Calculated properties

We ran SOGGA11 on tungsten substituting for tantalum in GaTaO₄ [I4₁md, #109] (1 out of 8) and found that its total spin moment m_s of the cell is 0.995 μB and its maximum local spin moment is 0.619 μB.